Task: estimate the PET-OMat-S (machine-learned potential) result for La2MnIr2 (space group No. 12).
Answer: formation energy -0.5 eV per atom

Q: What does MACE-MPA-0 (machine-learned potential) give for Ti4IrNi3 (space group R-3m)?
A: The formation energy is -0.5 eV per atom.

Task: estimate the PET-OMat-S (machine-learned potential) result for CoGe (space group No. 194) (initial space group P63/mmc).
Answer: formation energy -0.2 eV per atom

Task: estimate the r2SCAN+D4 result for Mg4ZnSe5 (space group R-3m).
Answer: formation energy -1.3 eV per atom

Task: estimate the r²SCAN result for SrPbHf2O6 (space group No. 123).
Answer: formation energy -3.3 eV per atom

Q: What does vdW-DF-cx give for AuCdAlTe3 (space group Cm)?
A: The formation energy is -0.2 eV per atom.

Q: What does r²SCAN give for AlGa3Se4Te2 (space group Cm)?
A: The formation energy is -0.6 eV per atom.

Task: estimate the SevenNet-0 (machine-learned potential) result for BaTa2Sb2O11 (space group No. 8).
Answer: formation energy -2.2 eV per atom

Task: estimate the GGA-PBEsol result for MgSnN2 (space group R-3m).
Answer: formation energy -0.4 eV per atom

Task: estimate the PET-OMat-S (machine-learned potential) result for LuPtC2 (space group No. 129).
Answer: formation energy -0.1 eV per atom

Task: estimate the vdW-DF result for NaZnI3 (space group C2/m) (remark: doubtful: it includes the strain energy of another functional's geometry).
Answer: formation energy -1.1 eV per atom

Task: estimate the PET-MAD-S 1.6 (machine-learned potential) result for Zr2SiC (space group P63/mmc).
Answer: formation energy -0.9 eV per atom